DFT results

We ran SevenNet-0 (machine-learned potential) on B2 MoW [Pm-3m] (ε_biax = +1% in the (001) plane) and found that its strain energy per atom is 2.417 meV/atom and its average of the two in-plane principal stresses (tension taken as positive) is 2.430 GPa.